DFT results

| Crystal | Symmetry | Method | Remark | Result |
|---|---|---|---|---|
| cubic Ba<sub>2</sub>CdIn | Fm-3m | r²SCAN | - | D(E) averaged from about 0.2 eV below to about 0.2 eV above E<sub>F</sub> 0.809 states/eV per atom; ⟨v<sub>F</sub>⟩ 4.534 10⁵ m/s |
| hexagonal BaCaOS | P6<sub>3</sub>mc | r²SCAN | doubtful | m<sub>h</sub>* (harmonic average over directions) 2.916 m_0 |
| cubic Cu<sub>4</sub>InSn | F-43m | HSE | doubtful: it includes the strain energy of another functional's geometry | formation energy from the elements 0.0 eV/atom |
| Mo2OF8 | C2/m | HSE | - | net magnetization 0.2 μB/atom |